{"formula": "SiO2(101) (α-cristobalite, 4.9 single silanols/nm²)", "case": "reaction O-InMe2* + MeNH2 → O-InMe(NHMe)* + CH4 (co-reactant's ligand exchange; following O-H* + InMe3 → O-InMe2* + CH4; the grafted In is bonded to one O and one OH of the surface), simulation cell of area 1.63 nm²", "xc": "rev-vdW-DF2//r2SCAN+rVV10", "remark": "r2SCAN+rVV10 missed its lab check on barriers", "intrinsic activation energy (adsorbed state to transition state) [eV]": 1.17, "ETS relative to the separated reactants [eV]": 0.18}